Simulation summary

| crystal | space group | system | functional | remark | result | measured |
|---|---|---|---|---|---|---|
| lanthana | P6/mmm, No. 191 | neutral V_O, 30-site supercell, μ_O at the O-rich limit | MACE-MPA-0 (machine-learned potential) | - | E_f 4.27 eV | - |
| In3AlN4 | Pm | C substituting for N (next to 1 Al and 3 In), 1 in 16 | GGA-PBEsol | doubtful: the moment doesn't fit the electron count, so bands are partly filled on this k-mesh | total spin magnetic moment of the cell 0.632 μB; largest atomic spin magnetic moment 0.129 μB | - |
| cobalt | Fm-3m, No. 225 | neutral V_Co, supercell size: 27 atoms, reference: pure elements | PET-OMat-S (machine-learned potential) | - | E_f 1.77 eV | Co (fcc, Fm-3m): vacancy formation energy = 1.25 eV (polycrystal, 833 to 1333 K, inferred from quenched-in internal friction, attribution to single vacancies uncertain, quenching) |
| bcc Fe | Im-3m | (111) surface, 7.2 Å film | MACE-MPA-0 (machine-learned potential) | - | E_surf 2.73 J/m^2 | Fe (bcc, Im-3m): mean surface energy = 2.1 J/m² |